First-principles data

According to RPBE, Cl diffusion along the coincidence interface of Rh(111) with Si-terminated 3C-SiC(111) (matched at 4:3 surface cells, rotated by 30°, SiC strained by 0.7% and 0.7%) (remark: the same calculation in r2SCAN missed its lab check; an idealized interface) has an E_a along [-101], with any defect formation energy included of 2.35 eV and an E_a along [1-21], with any defect formation energy included of 2.35 eV.
At the PBEsol level, P diffusion along the coincidence interface of Cu(111) with bcc Ta(110) (matched at 14:10 surface cells, rotated by 10.2°, Ta strained by 3.1% and -2.7%) (remark: the same calculation in r2SCAN missed its lab check; an idealized interface) shows an E_a along [-101], with any defect formation energy included of 1.37 eV, an E_a along [1-21], with any defect formation energy included of 1.37 eV, an activation energy in the easiest direction minus the bulk value of -0.27 eV and an E_a,gb(min) − E_a,bulk + ΔE_seg of -0.92 eV.
According to r2SCAN, O interface diffusion at the Rh(111) ∥ TaN(0001) CSL interface (WC-type TaN, N termination) (16:13 surface unit cells, twist angle 13.9°, in-plane strain in TaN of 1.5% and 1.5%) (remark: this method missed its lab check; an idealized interface) has an E_a along [-101], with any defect formation energy included of 2.27 eV, an E_a along [1-21], with any defect formation energy included of 2.27 eV, an activation energy in the easiest direction minus the bulk value of 0.75 eV and an E_a,gb(min) − E_a,bulk + ΔE_seg of -0.62 eV.
At the PBEsol level, H diffusion in bulk Ir (remark: the same calculation in r2SCAN missed its lab check) shows a Q = E_f + E_m (E_f = 0 if no defect must form) of 0.43 eV.
According to r2SCAN, Mg diffusion along the Σ3(111)[1-10] symmetric tilt GB in fcc Cu (remark: this method missed its lab check) has an E_a along [1-10], with any defect formation energy included of 1.76 eV, an E_a along [11-2], with any defect formation energy included of 1.76 eV, an activation energy in the easiest direction minus the bulk value of -0.03 eV and an E_a,gb(min) − E_a,bulk + ΔE_seg of -0.03 eV.
At the r2SCAN level, Mg diffusion along the coincidence interface of Rh(111) with N-terminated TiN(111) (matched at 16:13 surface cells, rotated by 13.9°, TiN strained by -0.4% and -0.4%) (remark: this method missed its lab check; an idealized interface) shows an E_a along [-101], with any defect formation energy included of 2.34 eV, an E_a along [1-21], with any defect formation energy included of 2.34 eV, an activation energy in the easiest direction minus the bulk value of -1.25 eV and an E_a,gb(min) − E_a,bulk + ΔE_seg of -2.38 eV.
According to RPBE, Ta diffusion along the Σ5 (210)[001] symmetric tilt grain boundary in fcc Rh (remark: the same calculation in r2SCAN missed its lab check) has an E_a along [001], with any defect formation energy included of 2.05 eV, an E_a along [1-20], with any defect formation energy included of 2.26 eV, an activation energy in the easiest direction minus the bulk value of -1.40 eV and an E_a,gb(min) − E_a,bulk + ΔE_seg of -1.49 eV.
At the r2SCAN level, N diffusion along the Σ5 (210)[001] symmetric tilt grain boundary in fcc Au (remark: this method missed its lab check; may depend on the cell's width) shows an E_a along [1-20], with any defect formation energy included of 0.52 eV, an activation energy in the easiest direction minus the bulk value of -0.21 eV and an E_a,gb(min) − E_a,bulk + ΔE_seg of -0.80 eV.
According to RPBE, Al diffusion along the coincidence interface of Cu(111) with N-terminated wurtzite AlN(000-1) (13:9 surface unit cells, twist angle 13.9°, in-plane strain in AlN of -2.2% and -2.2%) (remark: the same calculation in r2SCAN missed its lab check; an idealized interface; the cell's two interfaces act on each other across the thin layer) has an E_a along [-101], with any defect formation energy included of 1.04 eV and an E_a along [1-21], with any defect formation energy included of 1.04 eV.
According to r2SCAN, W diffusion along the Σ11 (332)[1-10] symmetric tilt grain boundary in bcc Mo (remark: this method missed its lab check) has an E_a along [1-10], with any defect formation energy included of 3.42 eV, an E_a along [11-3], with any defect formation energy included of 3.06 eV, an activation energy in the easiest direction minus the bulk value of -1.65 eV and an E_a,gb(min) − E_a,bulk + ΔE_seg of -1.64 eV.
At the r²SCAN+rVV10 level, bulk diffusion of Ti in Ru (remark: the same calculation in r2SCAN missed its lab check) shows a Q = E_f + E_m (E_f = 0 if no defect must form) of 5.29 eV.
At the r2SCAN level, Bi interface diffusion at the Cu(111) ∥ TaN(0001) CSL interface (WC-type TaN, N termination) (4:3 surface unit cells, twist angle 30°, in-plane strain in TaN of -0.6% and -0.6%) (remark: this method missed its lab check; an idealized interface) shows an E_a along [-101], with any defect formation energy included of 1.24 eV, an E_a along [1-21], with any defect formation energy included of 1.24 eV, an activation energy in the easiest direction minus the bulk value of -0.22 eV and an E_a,gb(min) − E_a,bulk + ΔE_seg of -0.32 eV.
At the RPBE level, Bi diffusion along the Si-terminated 3C-SiC(111)/Cu(111) coincidence interface (13:9 surface unit cells, twist angle 13.9°, in-plane strain in SiC of -1.4% and -1.4%) (remark: the same calculation in r2SCAN missed its lab check; an idealized interface) shows an E_a along [-101], with any defect formation energy included of 1.46 eV, an E_a along [1-21], with any defect formation energy included of 1.46 eV, an activation energy in the easiest direction minus the bulk value of 0.20 eV and an E_a,gb(min) − E_a,bulk + ΔE_seg of -0.42 eV.
According to r²SCAN+rVV10, Mg diffusion along the coincidence interface of Cu(111) with two sheets of graphene (12:13 interface supercell, layers twisted by 16.1°, graphene lattice strained -1.5% and -1.5%) (remark: the same calculation in r2SCAN missed its lab check; an idealized interface) has an E_a along [-101], with any defect formation energy included of 0.98 eV, an E_a along [1-21], with any defect formation energy included of 0.98 eV, an activation energy in the easiest direction minus the bulk value of -0.93 eV and an E_a,gb(min) − E_a,bulk + ΔE_seg of -1.46 eV.
At the r2SCAN level, In diffusion along the coincidence interface of Ir(111) with Ti-terminated TiN(111) (matched at 16:13 surface cells, rotated by 13.9°, TiN strained by 0.8% and 0.8%) (remark: this method missed its lab check; an idealized interface; metastable, as the host can rebuild around the defect) shows an E_a along [-101], with any defect formation energy included of 3.57 eV, an E_a along [1-21], with any defect formation energy included of 3.57 eV, an activation energy in the easiest direction minus the bulk value of -0.37 eV and an E_a,gb(min) − E_a,bulk + ΔE_seg of -0.78 eV.